- α-PbO2 (Pbcn), P substituting for O, 1 in 16: GAM substitutional energy 1.15 eV
- HfNb3C4 (Cmmm, No. 65), Sc on the Nb site (site 1 of 2), 1 in 12: DFT (r2SCAN) substitutional energy -0.59 eV
- beta-zinc molybdate, Rh on the Mo site, 1 in 4: SCAN+rVV10 (remark: doubtful: it includes the strain energy of another functional's geometry) substitutional energy 6.96 eV
- InSn3 (I4/mmm), Ge substituting for In, 1 in 8: r²SCAN+rVV10+SOC substitutional energy 0.58 eV
- YCu4Ga6 (P-6m2, No. 187), Al on the Ga site (12-fold site), 1 in 18: PET-MAD-S 1.6 (machine-learned potential) substitutional energy -0.10 eV
- chalcopyrite zinc germanium arsenide, Fe on the Ge site, 1 in 8: vdW-DF2 (remark: doubtful: it includes the strain energy of another functional's geometry) substitutional energy 0.82 eV
- Ni5GeSi (P4/mmm), Sn substituting for Ge, 1 in 4: PET-OMAD-S (machine-learned potential) substitutional energy 0.46 eV
- SrCa5Se6 (C2/m, No. 12), As on the Se site (site 1 of 2), 1 in 18: DFT (LDA) (remark: doubtful: it includes the strain energy of another functional's geometry) substitutional energy 3.05 eV
- CoNiB (Fdd2), Fe substituting for Co, 1 in 8: DFT-PBEsol substitutional energy 0.29 eV
- AgSe2NbO7 (Cmcm, No. 63), Ga on the Se site, 1 in 8: r²SCAN+rVV10 (remark: doubtful: it includes the strain energy of another functional's geometry) substitutional energy -1.33 eV
- HHgOF (P212121), Br substituting for O, 1 in 8: r²SCAN+rVV10 substitutional energy 1.58 eV
- Mg5GaSn (P4/mmm), Si substituting for Ga, 1 in 8: hybrid DFT (HSE06) substitutional energy 0.28 eV